Calculated properties

Within r2SCAN with HSE06 band edges, Ba_Mg in ordered Mg0.5Zn0.5O in Pmc2_1 (ordered structure, atoms exchanged with the bulk elements) (remark: not converged with the cell's size; not checked against measurements) is found to have a midgap formation energy of 1.62 eV and a most stable charge state with the Fermi level at midgap of 0.00 e.
Within r2SCAN on r2SCAN+rVV10 geometries, a Si atom (in C4H12NSi; bonded to N and 2 C, and to 2 Ta of the surface) of reacted SiMe2(NMe2)2 (split into C4H12NSi (on Ta) and C2H6N (on Ta)) on bare θ-TaN(0001), ending in Ta (surface concentration Γ = 1.12 nm⁻²) (remark: the surface is metastable, as it has a lower form; other products may be lower) is found to have a net Bader charge of the silicon atom in the ground state of 1.52 e, a final-state Bader charge of Si, including the core-hole charge of 0.87 e and a Bader electrons gained by the adsorbate upon core-hole creation (overestimates the charge transfer) of 0.92.
Within TASK on r2SCAN geometries, InGaZnO4 (R3m) with W on 6.25% of the Ga sites (7.7×10²⁰ cm⁻³) (crystal with Ga and Zn in separate layers, periodic array of neutral dopants, at the undoped r2SCAN lattice, site symmetry 3m, no spin-orbit coupling) (remark: not checked against measurements; another form is close in energy, and other methods may prefer it) is found to have a calculated centroid of the majority-spin W d-derived in-gap level, measured from the valence band maximum of 2.37 eV, a calculated minimum energy of the spin-majority W d level in the band gap, measured from the valence band maximum of 2.36 eV, a calculated upper edge of the majority-spin W d in-gap level relative to the VBM of 2.37 eV, a filling of the majority-spin W d level in the gap of 100 % and a localisation on the W atom of the majority-spin in-gap W d band of 71 %.
The reaction Ga(C2H5)2* → GaH(C2H5)* + C2H4(g) (β-hydride elimination; the group's β H atom goes to the Ga atom that bore the alkyl) at the two atoms of one dimer (Ge-Ga(C2H5)2 and Ge-H) on otherwise H-terminated Ge(001)-(2×1) (slab model with a 2.56 nm² lateral cell) was studied in ωB97M-V//r2SCAN+rVV10 with a CCSD(T) cluster correction (remark: not checked against measurements), where its energy barrier equals 1.53 eV, its Eb,rev referenced to the adsorbed products equals 0.65 eV and its overall barrier height, largest energy difference between any state and a later, higher one, counting desorption equals 1.53 eV.
Within r²SCAN, Re interstitial in a-WSi2 (initially placed in the largest voids and relaxed, averaged over sites) (remark: not checked against measurements; a learned potential made the glass) is found to have an incorporation energy with respect to bulk Re of -0.60 eV.
La impurity in MoP in P-6m2 (chemical potentials bounded by the elemental phases or spontaneous vacancy formation, competing compounds not considered) was studied in RPBE on r2SCAN geometries (remark: the same calculation in r2SCAN missed its lab check; this route is in doubt), where its equilibrium activation energy for diffusion by the Mo vacancy mechanism, relative to its most stable site (Mo-rich limit) equals 5.38 eV and its activation energy for Mo-vacancy-mediated diffusion at equilibrium under P-rich conditions, referenced to the most stable site equals 4.12 eV.
The recoil ejection of F from the surface of initially bare diamond(100), with symmetric dimers (2×1), then modified (added F: 15.8 per nm²) (fluorine at the very top of the slab, attached through 1 F–C bond, recoiling perpendicularly outward, 0 K, 1.01 nm² cell) was studied in PBEsol on r2SCAN geometries (remark: the same calculation in r2SCAN missed its lab check on differences between elements' cohesive energies), where its energy cost of removing a neutral fluorine atom with all atomic positions fixed equals 5.41 eV.
The Si_Hf–Mg_Hf pair in monoclinic HfO2 in P2_1/c (lowest formation energy configuration for each q) was studied in HSE06 (remark: not checked against measurements), where its relaxation volume at charge -2, Fermi level at the top of the valence band equals 0.9 Å³, its relaxation volume in charge state -2 with the Fermi level at the conduction band minimum equals 0.8 Å³, its sensitivity of the defect formation energy to biaxial tensile strain in the (001) plane, charge state -2, electron chemical potential at the VBM equals 120 meV/% and its dE_f/dε (uniaxial stress ∥ [100], tensile ε > 0, q = -2, EF = E_VBM) equals -11 meV/%.
Within rev-vdW-DF2//r2SCAN+rVV10, the reaction O-Zr(NMe2)3* + H2 → O-ZrH(NMe2)2* + HNMe2 (co-reactant's ligand exchange; following O-H* + Zr(NMe2)4 → O-Zr(NMe2)3* + HNMe2; the grafted Zr is bonded to one O and one OH of the surface) on α-cristobalite SiO2(101) at a hydroxyl coverage of 4.9 nm⁻² (one OH per silanol Si) (simulation box cross-sectional area: 1.63 nm2) (remark: r2SCAN+rVV10 missed its lab check on barriers; the starting surface has a lower form) is found to have an E(TS) − E(adsorbed reactants) of 0.94 eV, an ETS relative to the separated reactants of 0.83 eV, a reverse activation barrier Ea,r with respect to the adsorbed products of 0.49 eV and a largest energy rise from any state to any later state along the reaction coordinate, including product desorption of 1.37 eV.
the reaction CH3CH(CH3)OH* → CH3CH(CH3)O* + H* on Ru(0001) precovered with 4.9 C2H5 per nm² (1.02 nm² cell) was studied in RPBE//rev-vdW-DF2 (remark: the layer has a lower arrangement that the search missed; the search may have missed a lower arrangement of the layer; the reactant is unbound in this method, so this means little), where its Ea from the adsorbed reactant equals 0.75 eV.
The Y_Zr–Ga_Hf pair in ordered Hf0.5Zr0.5O2 in Pc (polar orthorhombic phase, Hf and Zr in alternate (001) planes, charge -1, spin 1/2, about C1 symmetry, nucleus: Hf with 7 O at 2.03 to 2.28 Å, 4.58 Å from the atom with the most spin) was studied in HSE06 (remark: this charge is never the stable one; the isotropic part lacks core polarization), where its isotropic hyperfine coupling constant of ¹⁷⁷Hf equals 3.96 MHz and its dipolar ¹⁷⁷Hf hyperfine coupling constant T (A∥ = a_iso + 2T) equals 1.07 MHz.
solid C4ClF10Sb (SMILES FC(F)(F)[C](F)(F)[Sb]([Cl])[C](F)(F)C(F)(F)F) (P21/c phase, molecular solid, 4 formula units in each primitive cell) was studied in rev-vdW-DF2 (remark: this method missed its lab check on differences between like compounds; the crystal's bond lengths may be wrong, to judge by measurements; this functional's sublimation energies depend on the pseudopotentials), where its electronic energy change on sublimation (no vibrational terms) equals 78.2 kJ mol⁻¹, its latent heat of sublimation at 298 K equals 73.6 kJ mol⁻¹, its ΔE (crystal → unrelaxed gas-phase molecules) equals 94.3 kJ mol⁻¹ and its negative of the monomer deformation energy in the crystal (−E_def) equals -16.2 kJ mol⁻¹.
Within rev-vdW-DF2, the CCHCHO adsorbate on Pt(111) is found to have a net charge of the adsorbed species by Bader analysis of -0.31 e, an adsorption-induced work function change at a coverage of one adsorbate per 1.29 nm² of -0.67 eV and a highest harmonic wavenumber of the adsorbate of 3054 cm⁻¹.
An O atom (of a hydroxyl; neighbours Ga at 2.03 Å (which has 5 O), Zn at 2.09 Å (5 O), Ga at 2.10 Å (4 O); H at 1.009 Å; 1.01 Å from the defect) at interstitial H (charge -1; as a hydroxyl; nearest metals Ga at 2.3 Å, Ga at 2.4 Å, Ga at 2.4 Å, Zn at 2.7 Å and Ga at 3.1 Å) in amorphous Ga-Zn oxide (Ga:Zn = 5:1) was studied in LAK ΔSCF on r2SCAN geometries (remark: a learned potential made the glass; metals trap two of the electrons; includes a lasting rearrangement of the glass; without the cell's charged background, about 0.2 eV higher per unit of positive charge), where its EB(O 1s) − ⟨EB(O 1s, defect-free film)⟩ equals 0.86 eV.
Within r2SCAN-D4/SMD//B3LYP-D4, the aqueous cleavage of the Si-O bond of Si(OSi(OH)3)2F-OSi(OH)3 (a cluster model of SiO2) by OH⁻ (3 additional explicit water molecules, 1 M etchant, associative mechanism) (remark: this method missed its lab check) is found to have a G(first intermediate, adduct) − G(separated reactants) at 25 °C of -2.0 kJ mol⁻¹, a G(INT2, adduct) − G(separated reactants) at 25 °C of -39.5 kJ mol⁻¹ and a ΔG(TS3, Si–O cleavage) vs. separated reactants at 25 °C of -15.7 kJ mol⁻¹.
MoOCl4 on Cl/Mo(321) at an Cl precoverage of 7.2 atoms/nm² (slab area 1.11 × 10⁻¹⁴ cm² per cell) was studied in optB88-vdW//rev-vdW-DF2 (remark: the same calculation in rev-vdW-DF2 missed its lab check on clean surfaces; an adsorbed state may be short-lived; it may split as it lands), where its energy of adsorption (negative = exothermic) equals -2.58 eV and its adsorption energy difference from the bare surface (positive if weaker) equals 4.21 eV.